CsF<sub>3</sub> (cesium fluoride) (space group R-3m) / r²SCAN / electron mass (along c): 0.93 m_e
Cs<sub>3</sub>ScF<sub>6</sub> (cesium scandium fluoride) (space group P4/mnc) / r²SCAN / electron mass (in the ab plane): 0.46 m_e / electron mass (along c): 0.55 m_e
ordered Rb<sub>0.5</sub>K<sub>1.5</sub>NaAs (space group P3m1) / r2SCAN+rVV10 / electron mass (in the ab plane): 0.15 m_e / electron mass (along c): 0.18 m_e
KY(NH<sub>2</sub>)<sub>4</sub> (space group C2/c) / r²SCAN / electron mass (along b): 0.48 m_e / electron mass (at 13° from a): 0.50 m_e / electron mass (at 13° from the normal to the ab plane): 0.53 m_e
MgS (space group P63/m) / r2SCAN+rVV10 / electron mass (in the ab plane): 0.35 m_e / electron mass (along c): 0.34 m_e
Ag<sub>2</sub>V<sub>2</sub>O<sub>7</sub> (silver vanadium oxide) (space group C2/m) / r²SCAN / electron mass (along b): 0.72 m_e / electron mass (at 4° from the normal to the ab plane): 2.4 m_e / electron mass (at 4° from a): 8.1 m_e
Rb<sub>4</sub>RhGeCl<sub>12</sub> (space group P4/mmm) / r2SCAN+rVV10 / electron mass (in the ab plane): 6.9 m_e
Ca<sub>3</sub>P<sub>2</sub>F (space group C2/c) / r²SCAN / electron mass (at 16° from [101]): 0.56 m_e / electron mass (at 28° from [10−1]): 1.9 m_e
SrTa2O6 (space group P4/mmm) / r²SCAN / electron mass (in the ab plane): 0.30 m_e / electron mass (along c): 22 m_e
Na3Ba2US6 (space group C2/m) / r2SCAN+rVV10 / electron mass (along b): 6.2 m_e / electron mass (along a): 10 m_e
Rb3Pm2SmO6 (space group C2/m) / r²SCAN / electron mass (at 2° from the normal to the ab plane): 0.62 m_e / electron mass (across that direction): 0.60 m_e
C6H8B2O4 (space group P-1) / r2SCAN+rVV10 / electron mass (at 19° from b): 0.91 m_e / electron mass (along [1−1−1]): 1.8 m_e / electron mass (at 20° from [101]): 1.9 m_e
CuMg<sub>14</sub>AlO<sub>16</sub> (copper magnesium aluminum oxide) (space group P4/mmm) / r²SCAN / electron mass (in the ab plane): 0.37 m_e / electron mass (along c): 0.36 m_e
FeTi<sub>3</sub>V<sub>2</sub>(PO<sub>4</sub>)<sub>6</sub> (space group R3) / r2SCAN+U / electron mass (in the ab plane): 40 m_e / electron mass (along c): 10 m_e
BaLa3Ti4O12 (space group P1) / r2SCAN+U / electron mass (at 19° from a): 1.4 m_e / electron mass (at 20° from b): 1.9 m_e / electron mass (at 7° from the normal to the ab plane): 2.2 m_e
C<sub>7</sub>H<sub>6</sub>ClN<sub>5</sub> (space group P2<sub>1</sub>/c) / r2SCAN+rVV10 / electron mass (at 6° from c): 2.5 m_e / electron mass (along b): 6.6 m_e / electron mass (at 6° from the normal to the bc plane): 7.1 m_e
Cs2NbI4Br2 (space group I4/mmm) / r2SCAN+rVV10 / electron mass (in the ab plane): 2.0 m_e / electron mass (along c): 1.3 m_e
Bi<sub>2</sub>InSe<sub>4</sub>Cl (space group C2/m) / r2SCAN+rVV10 / electron mass (along b): 0.17 m_e / electron mass (at 11° from the normal to the ab plane): 0.27 m_e / electron mass (at 11° from a): 0.38 m_e
LaCeO<sub>2</sub>Br<sub>2</sub> (space group P4mm) / r2SCAN+rVV10 / electron mass (in the ab plane): 3.2 m_e / electron mass (along c): 15 m_e
G-La2Si2O7 (space group P21/c) / r²SCAN / electron mass (at 2° from a): 6.9 m_e
Cs<sub>2</sub>RbHoCl<sub>6</sub> (cesium rubidium holmium chloride) (space group P2<sub>1</sub>/c) / r2SCAN+rVV10 / electron mass (at 3° from the normal to the ab plane): 1.8 m_e / electron mass (along b): 2.4 m_e / electron mass (at 3° from a): 3.4 m_e
CaTi<sub>2</sub>TeO<sub>8</sub> (space group C2/m) / r²SCAN / electron mass (along b): 0.95 m_e / electron mass (along a): 1.0 m_e / electron mass (normal to the ab plane): 8.0 m_e
C<sub>15</sub>H<sub>9</sub>F<sub>5</sub>N<sub>2</sub>O (space group P-1) / r2SCAN+rVV10 / electron mass (at 16° from [101]): 1.5 m_e / electron mass (at 13° from [11−1]): 10 m_e / electron mass (at 16° from [1−1−1]): 36 m_e
TlCdClF<sub>2</sub> (space group P4mm) / r2SCAN+rVV10 / electron mass (in the ab plane): 0.59 m_e / electron mass (along c): 0.55 m_e